Calculated properties

Crystal & Method & Total magnetic moment per atom [μ_B/atom] \\
\hline
zincblende beryllium sulphide & HSE06 & 0.00 \\